HSE06 run on Bi2O3 (P-42_1c, no. 114) finished: calculated band gap = 2.68 eV [experimental value: band gap 2.58 eV (β, indirect)]
r²SCAN+rVV10 run on Ta3SbSe6 (P6_322, no. 182) finished: calculated band gap = 0.00 eV
HSE06 run on AgAl3As2Te2 (P-4m2, no. 115) finished: calculated band gap = 1.53 eV
r²SCAN+rVV10 run on Mg3ZnBeTe5 (P1, no. 1) finished: calculated band gap = 2.76 eV
HSE06 run on Gd2Mg3Si3O12 (I41/acd) finished: calculated band gap = 5.88 eV
r²SCANh run on PbCu16Zn8Si7Te16S16 (P2) finished: calculated band gap = 0.87 eV
HSE06 run on Ag2CdSiO4 (Pc) finished: calculated band gap = 1.78 eV
HSE06 run on Hf2TiO6 (P-1, no. 2) finished: calculated band gap = 4.86 eV
revTPSS run on Rh2NbIn (I4/mmm, no. 139) finished: calculated band gap = 0.00 eV
r2SCAN run on Pd8AlSi3 (Pm-3m, no. 221) finished: calculated band gap = 0.00 eV
HSEsol run on Ag7NiAl7SiTe16 (P2, no. 3) finished: calculated band gap = 0.00 eV
HSE06 run on Na2Li9MgV11SiO36 (P1, no. 1) finished: calculated band gap = 4.21 eV
HSE06 run on ScZrIrPtSb2 (R3m) finished: calculated band gap = 1.56 eV
r²SCANh run on CuMg23Cd7InO32 (Cm, no. 8) finished: calculated band gap = 1.74 eV
an optimally tuned hybrid with spin-orbit coupling run on TaO(AsO4) (Pca21) finished: calculated band gap = 6.45 eV
r2SCAN run on Li4Sc3Zr7Co8Cu3Sn6Sb4 (Cm) finished: calculated band gap = 0.59 eV
rev-vdW-DF2 run on La6GaTe5 (P-3m1) finished: calculated band gap = 0.00 eV
HSE06 run on CaN9 (I422, no. 97) finished: calculated band gap = 0.00 eV
DD-r²SCANH with spin-orbit coupling run on CsYZnTe3 (Cmcm, no. 63) finished: calculated band gap = 2.35 eV
HSE06 run on GaTi14Sn4RuO40 (P-1) finished: calculated band gap = 2.14 eV
HSE06 run on Mo2CCl2 (P-3m1, no. 164) finished: calculated band gap = 1.24 eV
HSE06 run on beta-Ge3N4 (P6_3/m, no. 176) finished: calculated band gap = 3.62 eV
HSE06 run on Sr4Bi2O (P21/c) finished: calculated band gap = 0.97 eV
HSE06 run on AuAlTe2 (Ibam) finished: calculated band gap = 1.43 eV